With HSE, we obtain for monoclinic Hf2MnS6Tl2 (C2/m, monoclinic) a computed E_g^dir of 2.21 eV and a bandgap calculated with spin–orbit coupling (SOC) of 2.03 eV.